First-principles data

Compound; Space group; Case; measured; Method; Remark; Result
alpha-Tb; -; -; ordered moment 9.5 μB (hcp, for Tb, neutron diffraction); DFT-LDA; -; "density of states within about 0.2 eV of the Fermi energy 8.213 states/eV per atom; mean Fermi speed 0.640 10⁵ m/s; spin polarisation in the vicinity of the Fermi level -80.82 %; maximum spin magnetic moment on a single atom 5.842 μB"
FeCoB2; Pmc21; -; -; GGA-PBEsol; -; "density of states within about 0.2 eV of the Fermi energy 0.573 states/eV per atom; spin polarisation in the vicinity of the Fermi level -65.04 %; maximum spin magnetic moment on a single atom 0.998 μB"
NbS6W2; #8; free-standing 2D crystal, 1-layer-thick film; -; r2SCAN+D3(BJ); -; density of states within about 0.2 eV of the Fermi energy 0.304 states/eV per atom
(100)-oriented tetragonal C2Y surface; #139; 9.1 Å slab; -; r²SCAN; doubtful; density of states within about 0.2 eV of the Fermi energy 0.344 states/eV per atom
HfN; P63/mmc; -; -; AM05; -; "density of states within about 0.2 eV of the Fermi energy 0.261 states/eV per atom; mean Fermi speed 6.664 10⁵ m/s"
(001)-oriented rutile O2V surface; -; 5.7 Å slab; -; rev-vdW-DF2; -; "density of states within about 0.2 eV of the Fermi energy 0.510 states/eV per atom; spin polarisation in the vicinity of the Fermi level 96.53 %; maximum spin magnetic moment on a single atom 1.121 μB"
Fe3Co2; -; (0001) film, about 8 Å thick ({111} on the underlying cubic axes), with Ni for the outermost Co; -; GGA-PBE; -; "density of states within about 0.2 eV of the Fermi energy 0.876 states/eV per atom; spin polarisation in the vicinity of the Fermi level -62.46 %; maximum spin magnetic moment on a single atom 2.757 μB"
FeV; -; film with its surfaces parallel to the (110) planes, t ≈ 10 Å, outermost V atoms replaced with Co; -; GGA-PBEsol; doubtful; "density of states within about 0.2 eV of the Fermi energy 1.175 states/eV per atom; spin polarisation in the vicinity of the Fermi level -16.47 %; maximum spin magnetic moment on a single atom 2.523 μB"
(001)-oriented ordered Ta0.2Nb0.8N surface; #87; 4.3 Å slab; -; GGA-PBE; doubtful; density of states within about 0.2 eV of the Fermi energy 0.540 states/eV per atom
(010)-oriented NbW surface; #65; 13.5 Å slab; -; GGA-PBEsol; -; density of states within about 0.2 eV of the Fermi energy 0.776 states/eV per atom
NbMoN2; P3m1; (11-20) surface, 7.3 Å film; -; r²SCAN; -; density of states within about 0.2 eV of the Fermi energy 0.573 states/eV per atom
PdNiGeSi; Pmn21; (100) surface, 5.2 Å film; -; BLYP; doubtful; density of states within about 0.2 eV of the Fermi energy 0.416 states/eV per atom
LaSbTe; #129; -; -; DFT-LDA; doubtful; density of states within about 0.2 eV of the Fermi energy 0.175 states/eV per atom
(100)-oriented NiPtSi2 surface; #31; 5.3 Å slab; -; r²SCAN; -; density of states within about 0.2 eV of the Fermi energy 0.433 states/eV per atom
(001)-oriented Ir surface; -; 3.8 Å slab; -; GGA-PBE; -; density of states within about 0.2 eV of the Fermi energy 1.810 states/eV per atom
(001)-oriented HfN3Zr2 surface; #139; 6.9 Å slab; -; r²SCAN; -; density of states within about 0.2 eV of the Fermi energy 0.322 states/eV per atom
CoNiSi2; Pmc21; (010) surface, 11.6 Å film; -; GGA-PBEsol; -; density of states within about 0.2 eV of the Fermi energy 0.504 states/eV per atom
B2FeNi; #11; -; -; GGA-PBEsol; -; density of states within about 0.2 eV of the Fermi energy 0.401 states/eV per atom
orthorhombic NiGe; Pnma; -; -; GGA-PBE; -; density of states within about 0.2 eV of the Fermi energy 0.289 states/eV per atom
Ru2PtNi; P4mm; (110) surface, 5.7 Å film; -; GGA-PBE; -; density of states within about 0.2 eV of the Fermi energy 1.268 states/eV per atom
CoFeSeTe; #25; free-standing 2D crystal, 2-layer; -; rev-vdW-DF2; doubtful; density of states within about 0.2 eV of the Fermi energy 0.543 states/eV per atom
CsCl-type TmZn; -; -; -; DFT-LDA; -; "density of states within about 0.2 eV of the Fermi energy 4.837 states/eV per atom; mean Fermi speed 0.698 10⁵ m/s; spin polarisation in the vicinity of the Fermi level -88.99 %; maximum spin magnetic moment on a single atom 1.224 μB"
(11-20)-oriented HfN3NbZr surface; #156; 9.6 Å slab; -; GGA-PBE; -; density of states within about 0.2 eV of the Fermi energy 0.426 states/eV per atom
CuO2Sn; #99; free-standing 2D crystal, 3-layer; -; DFT-LDA; doubtful; density of states within about 0.2 eV of the Fermi energy 0.471 states/eV per atom